BiRhS (P213) / r2SCAN+D4 / density-of-states mass of the electrons 3.14 mₑ / electrons' least distance to the next band, among the states near their edge 0.00 eV / electron mass in the lightest direction 0.94 mₑ / electron mass in the heaviest direction 0.94 mₑ / electrons' distance to the next band at their edge 0.03 eV / density-of-states mass of the holes 2.20 mₑ
Hg7As6O18 (R32) / DFT-r2SCAN / density-of-states mass of the electrons 0.22 mₑ / electron mass in the lightest direction 0.13 mₑ / electron mass in the heaviest direction 0.29 mₑ / electrons' distance to the next band at their edge 1.95 eV / density-of-states mass of the holes 9.72 mₑ / hole mass in the lightest direction 3.13 mₑ
LiAgMgS2 (P3m1) / DFT-r2SCAN / density-of-states mass of the electrons 0.23 mₑ / electron mass in the lightest direction 0.18 mₑ / electron mass in the heaviest direction 0.27 mₑ / electrons' distance to the next band at their edge 2.74 eV / density-of-states mass of the holes 4.14 mₑ / hole mass in the lightest direction 0.59 mₑ
BaAg2GeS4 (I-42m) / DFT-r2SCAN / density-of-states mass of the electrons 0.24 mₑ / electron mass in the lightest direction 0.21 mₑ / electron mass in the heaviest direction 0.34 mₑ / electrons' distance to the next band at their edge 2.08 eV / density-of-states mass of the holes 0.59 mₑ / hole mass in the lightest direction 0.50 mₑ
Pb2HfTiO6 (P4mm) / DFT-r2SCAN / density-of-states mass of the electrons 3.73 mₑ / electron mass in the lightest direction 0.80 mₑ / electrons' distance to the next band at their edge 1.04 eV / density-of-states mass of the holes 1.03 mₑ / hole mass in the lightest direction 0.50 mₑ / hole mass in the heaviest direction 1.15 mₑ
MgAl2S4 (P63mc) / r2SCAN+rVV10 / density-of-states mass of the electrons 1.44 mₑ / electron mass in the lightest direction 0.36 mₑ / electron mass in the heaviest direction 1.55 mₑ / electrons' distance to the next band at their edge 0.08 eV / density-of-states mass of the holes 5.35 mₑ / hole mass in the lightest direction 1.58 mₑ
Ba2GaTaO6 (Fm-3m) / DFT-r2SCAN / density-of-states mass of the electrons 6.27 mₑ / electron mass in the lightest direction 1.59 mₑ / electron mass in the heaviest direction 1.59 mₑ / electrons' distance to the next band at their edge 0.00 eV / density-of-states mass of the holes 6.87 mₑ / hole mass in the lightest direction 2.03 mₑ
α-SnSe (Pnma) / DFT-r2SCAN / density-of-states mass of the electrons 0.42 mₑ / electron mass in the lightest direction 0.15 mₑ / electron mass in the heaviest direction 0.28 mₑ / electrons' distance to the next band at their edge 0.77 eV / density-of-states mass of the holes 0.58 mₑ / hole mass in the lightest direction 0.20 mₑ; vs measured: hole mass = 0.15 m_e (orthorhombic, distorted NaCl)
K2CN2 (C2/m) / r2SCAN+rVV10 / density-of-states mass of the electrons 0.71 mₑ / electron mass in the lightest direction 0.60 mₑ / electron mass in the heaviest direction 0.80 mₑ / electrons' distance to the next band at their edge 1.31 eV / density-of-states mass of the holes 7.56 mₑ / hole mass in the lightest direction 1.42 mₑ
In2Te2Se (Cc) / r2SCAN+rVV10 / density-of-states mass of the electrons 0.15 mₑ / electron mass in the lightest direction 0.15 mₑ / electron mass in the heaviest direction 0.17 mₑ / electrons' distance to the next band at their edge 0.19 eV / density-of-states mass of the holes 1.23 mₑ / hole mass in the lightest direction 0.42 mₑ
Cu2FeGaTe4 (P-4m2) / r2SCAN+rVV10 / density-of-states mass of the electrons 2.13 mₑ / electron mass in the lightest direction 0.73 mₑ / electron mass in the heaviest direction 4.20 mₑ / electrons' distance to the next band at their edge 0.13 eV / density-of-states mass of the holes 3.67 mₑ / hole mass in the lightest direction 0.59 mₑ
RbZn4AsP2 (R-3m) / DFT-r2SCAN / density-of-states mass of the electrons 1.25 mₑ / electron mass in the lightest direction 0.23 mₑ / electron mass in the heaviest direction 0.93 mₑ / electrons' distance to the next band at their edge 0.53 eV / density-of-states mass of the holes 1.26 mₑ / hole mass in the lightest direction 0.38 mₑ
Mn3GeTe4 (R-3m) / r2SCAN+rVV10 / density-of-states mass of the electrons 2.65 mₑ / electron mass in the lightest direction 0.71 mₑ / electron mass in the heaviest direction 4.89 mₑ / electrons' distance to the next band at their edge 0.08 eV / density-of-states mass of the holes 1.14 mₑ / hole mass in the lightest direction 0.36 mₑ
YSc2Se3Cl3 (P2/c) / r2SCAN+rVV10 / density-of-states mass of the electrons 4.02 mₑ / electron mass in the lightest direction 1.43 mₑ / electron mass in the heaviest direction 2.68 mₑ / electrons' distance to the next band at their edge 0.03 eV / density-of-states mass of the holes 1.49 mₑ / hole mass in the lightest direction 0.32 mₑ
AlAsSe3 (Cmc21) / r2SCAN+rVV10 / density-of-states mass of the electrons 0.74 mₑ / electron mass in the lightest direction 0.19 mₑ / electron mass in the heaviest direction 1.01 mₑ / electrons' distance to the next band at their edge 0.60 eV / density-of-states mass of the holes 1.33 mₑ / hole mass in the lightest direction 0.34 mₑ
TlCuMnSe2 (I-4m2) / DFT-r2SCAN / density-of-states mass of the electrons 0.43 mₑ / electron mass in the lightest direction 0.30 mₑ / electron mass in the heaviest direction 0.97 mₑ / electrons' distance to the next band at their edge 0.17 eV / density-of-states mass of the holes 2.43 mₑ / hole mass in the lightest direction 0.68 mₑ
SrZnSi2O6 (C2/c) / DFT-r2SCAN / density-of-states mass of the electrons 0.41 mₑ / electron mass in the lightest direction 0.40 mₑ / electron mass in the heaviest direction 0.43 mₑ / electrons' distance to the next band at their edge 2.61 eV / density-of-states mass of the holes 8.03 mₑ / hole mass in the lightest direction 3.88 mₑ
Pb2YSbO6 (Fm-3m) / DFT-r2SCAN / density-of-states mass of the electrons 0.71 mₑ / electron mass in the lightest direction 0.33 mₑ / electron mass in the heaviest direction 0.33 mₑ / electrons' distance to the next band at their edge 1.95 eV / density-of-states mass of the holes 8.67 mₑ / hole mass in the lightest direction 1.86 mₑ
2H-LiTaS2 (P63/mmc) / DFT-r2SCAN / density-of-states mass of the electrons 1.78 mₑ / electron mass in the lightest direction 0.43 mₑ / electron mass in the heaviest direction 0.62 mₑ / electrons' distance to the next band at their edge 0.77 eV / density-of-states mass of the holes 0.57 mₑ / hole mass in the lightest direction 0.56 mₑ
As2Se3 (R-3m) / DFT-r2SCAN / density-of-states mass of the electrons 0.18 mₑ / electron mass in the lightest direction 0.13 mₑ / electron mass in the heaviest direction 0.38 mₑ / electrons' distance to the next band at their edge 0.37 eV / density-of-states mass of the holes 0.28 mₑ / hole mass in the lightest direction 0.24 mₑ; vs measured: As2Se3 (phase not stated): electron mass = 0.36 m_e
MgCdO2 (Pna21) / DFT-r2SCAN / density-of-states mass of the electrons 0.29 mₑ / electron mass in the lightest direction 0.29 mₑ / electron mass in the heaviest direction 0.31 mₑ / electrons' distance to the next band at their edge 3.69 eV / density-of-states mass of the holes 10.02 mₑ / hole mass in the lightest direction 5.15 mₑ
CdSnI4 (R-3m) / DFT-r2SCAN / density-of-states mass of the electrons 0.99 mₑ / electron mass in the lightest direction 0.45 mₑ / electron mass in the heaviest direction 0.59 mₑ / electrons' distance to the next band at their edge 0.20 eV / density-of-states mass of the holes 3.70 mₑ / hole mass in the lightest direction 1.41 mₑ
SbOI (P4/nmm) / r2SCAN+D4 / density-of-states mass of the electrons 0.82 mₑ / electrons' least distance to the next band, among the states near their edge 0.55 eV / electron mass in the lightest direction 0.20 mₑ / electron mass in the heaviest direction 47.23 mₑ / electrons' distance to the next band at their edge 0.81 eV / density-of-states mass of the holes 5.71 mₑ
In3AsS3 (Amm2) / DFT-r2SCAN / density-of-states mass of the electrons 0.14 mₑ / electron mass in the lightest direction 0.13 mₑ / electron mass in the heaviest direction 0.17 mₑ / electrons' distance to the next band at their edge 0.81 eV / density-of-states mass of the holes 6.00 mₑ / hole mass in the lightest direction 0.55 mₑ
CsAgBr2 (Cmcm) / r2SCAN+rVV10 / density-of-states mass of the electrons 0.33 mₑ / electron mass in the lightest direction 0.32 mₑ / electron mass in the heaviest direction 0.36 mₑ / electrons' distance to the next band at their edge 0.97 eV / density-of-states mass of the holes 4.91 mₑ / hole mass in the lightest direction 0.41 mₑ
NaAlS2 (R-3m) / r2SCAN+rVV10 / density-of-states mass of the electrons 1.01 mₑ / electron mass in the lightest direction 0.34 mₑ / electron mass in the heaviest direction 0.88 mₑ / electrons' distance to the next band at their edge 2.00 eV / density-of-states mass of the holes 5.75 mₑ / hole mass in the lightest direction 0.80 mₑ
I-Cu2WSe4 / DFT-r2SCAN / density-of-states mass of the electrons 3.627 mₑ / electron mass in the lightest direction 1.527 mₑ / electron mass in the heaviest direction 8.958 mₑ / electrons' distance to the next band at their edge 0.48 eV / density-of-states mass of the holes 2.709 mₑ / hole mass in the lightest direction 0.606 mₑ
WTeO6 (R-3) / DFT-r2SCAN / density-of-states mass of the electrons 1.31 mₑ / electron mass in the lightest direction 0.62 mₑ / electron mass in the heaviest direction 0.64 mₑ / electrons' distance to the next band at their edge 1.34 eV / density-of-states mass of the holes 7.57 mₑ / hole mass in the lightest direction 2.38 mₑ
NaMgSb (P4/nmm) / DFT-r2SCAN / density-of-states mass of the electrons 1.12 mₑ / electron mass in the lightest direction 0.45 mₑ / electron mass in the heaviest direction 0.49 mₑ / electrons' distance to the next band at their edge 0.24 eV / density-of-states mass of the holes 2.68 mₑ / hole mass in the lightest direction 0.35 mₑ
Li5AsO5 (C2/m) / DFT-r2SCAN / density-of-states mass of the electrons 0.65 mₑ / electron mass in the lightest direction 0.50 mₑ / electron mass in the heaviest direction 1.07 mₑ / electrons' distance to the next band at their edge 2.38 eV / density-of-states mass of the holes 14.36 mₑ / hole mass in the lightest direction 1.31 mₑ
As2Te2Se (R-3m) / DFT-r2SCAN / density-of-states mass of the electrons 0.17 mₑ / electron mass in the lightest direction 0.10 mₑ / electron mass in the heaviest direction 0.29 mₑ / electrons' distance to the next band at their edge 0.29 eV / density-of-states mass of the holes 0.84 mₑ / hole mass in the lightest direction 0.28 mₑ
BiCl3 (P63/m) / DFT-r2SCAN / density-of-states mass of the electrons 1.69 mₑ / electron mass in the lightest direction in r2SCAN 0.50 mₑ / electron mass in the heaviest direction 1.15 mₑ / electrons' distance to the next band at their edge 0.56 eV / density-of-states mass of the holes 7.84 mₑ / hole mass in the lightest direction 1.01 mₑ